Calculated properties

With PBE+rVV10L, we obtain for a sheet of GeP (C2/m) (1 layer) (remark: doubtful: the result may owe much to the strain of another method's geometry) an E_vac − E_VBM of 5.53 eV.
Calculations on a sheet of 1T-tin diselenide (2 layers) with HSE03 yield an E_vac − E_VBM of 6.34 eV.
With LDA, we obtain for a (11-20) slab of rhombohedral Pb2SSe (R-3m) (8.6 Å film) an E_vac − E_VBM of 5.02 eV.
Calculations on a (11-20) slab of wurtzite indium nitride (8.8 Å film) with GGA-PBE yield an E_vac − E_VBM of 5.42 eV.
With LDA, we obtain for the (11-20) surface of Cd2SeTe (P3m1) (6.7 Å film) an E_vac − E_VBM of 5.73 eV.
Calculations on a sheet of 4H-tin disulfide (1 layer) with PBE+D3(BJ) yield an E_vac − E_VBM of 6.77 eV. When SnS2 (P-3m1) is measured, the ionisation energy is 6.44 eV (single crystal, 300 K, slight surface contamination, possible band bending, XPS).
With r²SCAN+rVV10, we obtain for a sheet of trigonal TiS2 (titanium disulfide) (P-3m1) (1 layer) an E_vac − E_VBM of 6.08 eV.
With HSE06@PBE, we obtain for a (010) slab of orthorhombic GaNbO4 (gallium niobate) (Cmmm) (13.4 Å film) an E_vac − E_VBM of 8.42 eV.